Simulation summary

We ran CCSD(T) with measured sublimation enthalpies and rev-vdW-DF2's formation energy of the solid on the deposition of Mo5Si3(s) from 5 MoI4(g), 3 SiCl4(g) and 6 H2(g) with release of 10 I2(g) and 12 HCl(g) and found that its reaction enthalpy at 298 K is 7.83 eV.
We ran DFT-HSE06 on hydrogen interstitial near the heterointerface of an amorphous La2O3 film on amorphous SiO2 (3.0 Å into the amorphous La2O3 from interface 2, bonded to 1 La + 1 O at charge +1, bonded to 3 La at charge -1) (remark: one site in one model; its depth differs with its charge) and found that its spin-only total magnetic moment of the supercell, charge state +1 is 0.00 Bohr magnetons, its shortest interatomic distance from the H atom to a bonded neighbour, O, charge state +1 is 0.968 angstrom and its IAO charge of the H atom, charge state +1 is 0.36 e.
We ran HSE06 on r2SCAN geometries on an O atom (bonded to 1 In and 2 Ga; 3.79 Å from the defect) at interstitial H (charge -1; as H on metal; nearest metals Zn at 1.6 Å, Ga at 1.8 Å, In at 3.1 Å, In at 3.3 Å and In at 3.3 Å) in amorphous In-Ga-Zn oxide (In:Ga:Zn = 3:1:1) (remark: such values missed their lab check; a learned potential made the glass; usually not the lowest form at this charge) and found that its ¹⁷O quadrupolar coupling constant C_Q is 5.02 MHz.
We ran DD-RSH-CAM on O on Ge's site in GeSi3 (P-4m2) (an ordered alloy) (remark: a charge may not be stable; this method missed its lab check) and found that its trap depth E_c − E_t (0/-) is 0.11 eV.
We ran HSE06 ΔSCF on r2SCAN geometries on a Si–N defect pair (Si_B–N_B) in h-BN (P63/mmc, #194) (at the measured lattice, charge +1, atom: B with 3 N at 1.42 to 1.54 Å, 2.7 Å from the defect) (remark: such values missed their lab check, which had only other elements) and found that its B 1s core-level shift relative to the perfect crystal is 1.57 eV.
We ran rev-vdW-DF2 on an ordered monolayer of the carboxylic acid C13H10O2 (R-COOH → RCOO* + ½ H2, R = biphenyl-4-yl) on bare Pt(111) (4.28 molecules per nm², 2 per cell) (remark: this kind of calculation missed its lab check; such changes were mostly too negative) and found that its change in work function after coating (Δφ) is -2.34 eV.
We ran DFT-PBEsol on Zr at the Σ5 (001) twist boundary in body-centred cubic Mo (one solute atom per 0.99 nm²) (remark: only its sign in r2SCAN was checked against measurements) and found that its Rice-Wang change in cleavage work per impurity atom (negative when embrittling), impurity at its minimum-energy site on either cleaved surface is -0.67 eV.
We ran r2SCAN + one-dimensional multiphonon theory with HSE06 coupling on Ag incorporated on the Ga sublattice in cubic GaAs (net spin 1 μB at charge -1 and 0 μB at charge -2) (remark: other routes probably dominate; such values missed their lab check badly, and real capture can be far faster) and found that its electron capture cross section by direct multiphonon emission at 300 K for the defect in charge state -1 is 2.3e-22 cm².
When a shorted capacitor of tetragonal (P4mm) BaTiO3 (001) on SrO-ended SrRuO3(001) and under TiN(001) (17 cation planes thick, ending in TiO2, cubic perovskite SrRuO3 and rock-salt TiN strained to fit the film, abrupt single-domain model, polarized away from the top interface) is calculated with PBEsol with a finer k-mesh on r2SCAN+rVV10 geometries (remark: the same calculation in HSE06 missed its lab check; the top electrode is strained by up to 6.1%; sensitive to the k-mesh; sensitive to spin; a band edge is near the Fermi level in r2SCAN+rVV10, so carriers may spill into the film; electrons in the film probably pin an interface's barrier), the electron barrier Φ_e at the interface with negative bound polarization charge is 0.03 eV, the Φ_n (P pointing toward the interface) is 0.04 eV, the p-type SBH (polarization away from the interface) is 1.80 eV and the hole Schottky barrier height with polarization pointing toward the interface is 1.78 eV.
When PH3 adsorbate on OCH3-modified α-cristobalite SiO2(101) (OCH3: 4.9 nm⁻²) (coverage 0.61 per nm², intact) is calculated with ωB97M-V//r2SCAN+rVV10 (remark: not checked against measurements), the electronic adsorption energy ΔE_ads, exothermic negative is -0.22 eV.
We ran r2SCAN+rVV10//rev-vdW-DF2 on the reaction Ru(Me-amd)2(CO)2* → Ru(Me-amd)(CO)2* + Me-amd* on Ru(10-15) precovered with 17.7 Si per nm² (1.69 nm² cell, Me-amd: N,N'-dimethylacetamidinate) (remark: the same calculation in rev-vdW-DF2 missed its lab check on clean surfaces' barriers; the surface itself rearranges; the layer is metastable; DFT didn't follow the whole path; it binds differently on the clean surface; the clean surface's cell may differ in width) and found that its transition-state energy relative to that on the clean surface, both referenced to the gas phase is 3.55 eV.
We ran rev-vdW-DF2//r2SCAN+rVV10 on the reaction H2(g) → H* + H* (dissociative adsorption) at the two atoms of one dimer (bare As and bare As) on c(4×4)β reconstruction of clean AlAs(001) (the dimer is the middle one of its block, 1.28 nm² cell) (remark: not checked against measurements; other bonds change too) and found that its reaction energy relative to the separated reactants is 1.23 eV.
When the reaction O-H* + Ge2H6 → O-GeH3* + GeH4 (first ligand exchange; GeH3 = germyl) on monoclinic HfO2(-111) hydroxylated to 2.3 terminal OH/nm² and 2.3 bridging OH/nm² (1.31 nm² cell) is calculated with HSE06-D3(BJ)//r2SCAN+rVV10, the theoretical initial band gap E_g of the thin slab with its surface states is 5.93 eV, the highest occupied orbital energy E_HOMO of the unreacted slab (vacuum level at zero) is -7.75 eV, the slab ε_LUMO referenced to the vacuum level (before reaction) is -1.82 eV, the theoretical thin-slab band gap including surface states after the reaction and removal of any gaseous product is 5.79 eV, the position of the slab's highest filled level on the vacuum scale following the reaction and release of any volatile product is -7.49 eV and the post-reaction slab LUMO (vs. vacuum, any volatile product removed) is -1.70 eV.
When the S(O)2(OH)(OOH) + SiH(SiH3)2(OSiH3) reaction yielding H2SO4 + Si(OH)(SiH3)2(OSiH3) in water (undissociated molecules at 1 mol/L in pure water, no explicit solvent) is calculated with r2SCAN-D4/SMD//B3LYP-D4 (remark: checked against only a few measurements), the ΔG_rxn at 25 °C is -441.3 kJ/mol.
When the gas-phase reaction GeCl(OCH3)3 + CH3OH → Ge(OCH3)4 + HCl is calculated with transition-state theory with Eckart tunneling on ωB97M-V//ωB97X-D3(BJ) (remark: this method missed its lab check on rates), the decadic logarithm of the reaction rate constant in cm³ per molecule per second at 100 °C in the high-pressure limit is -22.3, the decadic logarithm of the reaction rate constant in cm³ per molecule per second at 200 °C in the high-pressure limit is -20.7, the decadic logarithm of the reaction rate constant in cm³ per molecule per second at 300 °C in the high-pressure limit is -19.7 and the decadic logarithm of the reaction rate constant in cm³ per molecule per second at 400 °C in the high-pressure limit is -18.9.
When the transition state for diffusion of S into the Si-terminated C49-TiSi2(021) surface (axes a < c < b, 1.2 S atoms/nm², between its most stable site up to 2.37 Å deep and that 2.37 to 4.73 Å deep) is calculated with rev-vdW-DF2 (remark: the real surface would probably be partly covered by its own adatoms), the S height above the topmost atoms of the clean surface is -4.26 angstrom, the shortest S–Ti distance is 2.11 angstrom, the shortest S–Si distance is 2.28 angstrom and the net Bader charge of S is -1.35 e.
When a Ga atom (bonded to 5 O at 1.84 to 2.14 Å) in amorphous 1:2:1 indium-gallium-zinc oxide (defect-free, quenched sample 7) is calculated with r2SCAN with semicore states (remark: such values missed their lab check; a learned potential made the glass), the ⁷¹Ga quadrupole coupling constant (C_Q) is 15.9 MHz.
We ran ωB97X-D3(BJ) on the ligand redistribution PtH(CH3)(CO)2(g) + BH3(g) → PtH2(CO)2(g) + BH2CH3(g) and found that its singlet TS entropy relative to isolated reactants (T = 298 K, p = 1 bar) is -154.3 J/(mol K) and its ΔE_ZPE (singlet TS minus separated reactants) is 10.9 kJ/mol.
We ran HSE06 on r2SCAN geometries on an O atom (bonded to 1 Ga and 3 Zn; 2.98 Å from the defect) at an O vacancy (charge 0; the missing O was bonded to 1 Ga and 3 Zn; nearest metals Zn at 1.7 Å, Zn at 1.8 Å, Zn at 1.9 Å, Ga at 3.0 Å and Zn at 3.2 Å) in a-GaZnO (Ga:Zn = 1:2) (remark: such values missed their lab check; a learned potential made the glass; includes a lasting rearrangement of the glass) and found that its ¹⁷O quadrupolar coupling constant C_Q is -3.67 MHz.
When S on the Cu site at the (112)[1-10] symmetric tilt grain boundary in θ-CuAl2 (one solute atom per 0.83 nm²) is calculated with DFT-PBEsol (remark: not checked against measurements; the solute relaxes over 1 Å off that site), the segregation energy from its most stable form, off the lattice sites beside an empty Cu site, in bulk CuAl2 (negative if bound) (most stable site) is -1.15 eV.
When the reaction Si3H8* → SiH3SiHSiH3* + H* on Si-terminated TaSi2(10-12) precovered with 15.7 F per nm² (1.53 nm² cell) is calculated with r2SCAN+rVV10//rev-vdW-DF2 (remark: the same calculation in rev-vdW-DF2 missed its lab check on clean surfaces' barriers; the layer has a lower arrangement that the search missed; the surface itself rearranges; counts from the reactant's rearranged layer; the top may be too high, as its layer is in a higher form than the reactant's; the search may have missed a lower arrangement of the layer; may include a further rebuilding of the surface), the transition-state energy referenced to the vapor-phase reactant is 0.65 eV.
We ran DFT-r2SCAN on a Ge–Ca defect pair (Ge_Al–Ca_Al) in alpha-Al2O3 (in its lowest form at each charge) (remark: the supercell may bias an open shell's anisotropy; not checked against measurements) and found that its lowest eigenvalue of the elastic dipole tensor in charge state +1, with the Fermi level at the VBM (positive for lattice expansion) is 19.1 eV, its middle of the three eigenvalues of the elastic dipole P, charge state q = +1, Fermi level pinned at the VBM, P > 0 for expansion is 22.0 eV and its maximum eigenvalue of the elastic dipole tensor P_ij for q = +1 and E_F = E_VBM (positive = expansive) is 24.2 eV.
We ran DFT-r2SCAN on monoclinic (P21/c) HfO2 with La on 12.5% of the cation sites and compensating vacancies on 3.12% of the O sites, with the dopants filling adjacent cation planes in turn, normal to the polar phase's c axis (stress-free, Hf28La4O62 cell) (remark: not checked against measurements) and found that its theoretical band gap (counting any defect levels) is 4.55 eV.
We ran r2SCAN+rVV10 on the band of the rock of NH2 bonded to Si (the higher in wavenumber of 2 such; 2 modes per cell) at the reacting site after the step N-H* + MoCl5 → N-MoCl4* + HCl on β-Si3N4(0001) with surface densities of 6.0 nm⁻² for NH2 and 6.0 nm⁻² for NH (1.5 nm² cell) (remark: such values missed their lab check in r2SCAN+rVV10; other bonds also changed, which the equation doesn't show; the product may have lower forms) and found that its harmonic wavenumber of the lowest mode in the band is 907 cm^-1 and its harmonic vibrational frequency of the band's highest mode is 911 cm^-1.
When NiSi2 (Fm-3m) (fluorite-type structure, in tension along [110], other stresses relaxed) is calculated with DFT-r2SCAN, the lateral strain normal to both the tensile axis and [001] at 1% elongation is 0.1 %, the lateral strain normal to both the tensile axis and [001] at 2.5% elongation is 0.3 %, the lateral strain normal to both the tensile axis and [001] at 5% elongation is 0.1 %, the lateral strain normal to both the tensile axis and [001] at 7.5% elongation is -0.2 %, the lateral strain normal to both the tensile axis and [001] at 10% elongation is -0.6 % and the lateral strain normal to both the tensile axis and [001] at 12.5% elongation is -0.9 %.
We ran ωB97X-D3(BJ) on the gas-phase abstraction Hf(CH3O)4 + Cl → Hf(CH3O)3(HCHO) + HCl and found that its ΔS_r(T = 298 K, P = 1 bar) is 59.1 J/(mol K) and its ΔZPVE from reactants to products is -20.6 kJ/mol.
We ran ωB97M-V//ωB97X-D3(BJ) (ωB97X-V for some structures) on the gas-phase reaction WCl6 + CH3CH2OH → W(CH3CH2O)Cl5 + HCl (remark: this method missed its lab check on activation energies; part of the path wasn't followed, so the barrier may be higher) and found that its enthalpy barrier at 298 K with respect to the free reactants on the singlet potential energy surface is 56.2 kJ/mol.
We ran r2SCAN ΔSCF on Pb incorporated on the Cd sublattice in cubic CdTe (charge 0, atom: Te with 3 Cd at 2.83 Å and 1 Pb at 3.10 Å, 3.1 Å from the defect) (remark: such values missed their lab check, which had only other elements) and found that its Te 3d core-level shift relative to the perfect crystal is -0.24 eV, its Te 3d BE shift due to initial-state effects, relative to the perfect lattice is -0.15 eV and its final-state contribution to the Te 3d core-level shift relative to the perfect crystal is -0.09 eV.
When a Ga vacancy near the Al2O3/As-terminated In0.5Ga0.5As(001) interface (2.4 Å into the In0.5Ga0.5As from interface 1, the upper As-terminated (001) face of In0.5Ga0.5As against Al2O3, at a site bonded to 4 As) is calculated with DFT-HSE06 (remark: one site in one model; the defect moves or rebonds away from this site; includes a wider rearrangement of the stack; not converged with the cell's size; a lower state of another sort isn't counted; this method missed its lab check), the effective Hubbard correlation energy U of the defect at charge 0 is -1.40 eV.
When O-vacancy defect in an a-Sn-Zn-O film composition of Sn:Zn = 2:1 (atomic) (mean over sites) is calculated with HISS (remark: a learned potential made the glass; leaves out levels buried in the valence band, so may be too shallow; some of its traps are shallow in r2SCAN, and may ionise in a larger cell), the filled Kohn-Sham defect level relative to the conduction band minimum, charge 0 is -1.46 eV.
We ran DFT-r2SCAN on a Ta atom (bonded to 5 N at 2.18 to 2.34 Å; 1.9 Å from the defect's centre; 4.4 Å into the electrode from the electrode's other outer plane) at an N vacancy (4.4 Å into the electrode from the electrode's outer plane) in a stack of amorphous SiO2 between TaN(001) electrodes with 4.0 more O per nm² (remark: one small model of the interface) and found that its Bader atomic charge Q_B(Ta) in the electronic ground state is 1.39 e.
We ran ωB97M-V/SMD//B3LYP-D4 on the first intermediate in the aqueous cleavage of the Si-Si bond of SiF-Si at a corner of a ten-atom cage cut from silicon and capped with H, as on a (111) face (a cluster model of silicon) by HF2⁻ with NH4⁺ (3 further explicit waters, etchant at 1 mol/L, its parts already together, associative path; at this point: adduct) and found that its Wiberg bond index of the Si–Si bond to the leaving group is 0.80, its IAO charge on the central Si atom is 0.78 e and its IAO charge q(Si) of the leaving atom is 0.06 e.